Crystal, Space group, Method, Result
NbV6Mo5, Cmmm, r2SCAN meta-GGA, permittivity at 633 nm (ε1) -0.53; permittivity at 633 nm (ε2) 29
Ni3Sb(PO4)4, Pm, r2SCAN+U, spin polarisation of current 100 %
Pt2RhSe6, C2/m, r2SCAN+rVV10, field gradient Vzz (Rh) 3.68 ×10²¹ V/m²; field gradient's asymmetry (Rh) 0.31
CsAgMnSe2, I-4m2, r2SCAN+rVV10, electron density of states mass 0.28 m_e; effective density of conduction states at 300 K 3.7e+18 per cm³; distance to the next conduction band of its spin 0.39 eV; hole mass 1.5 m_e; hole density of states mass 5.2 m_e; effective density of valence states at 300 K 2.9e+20 per cm³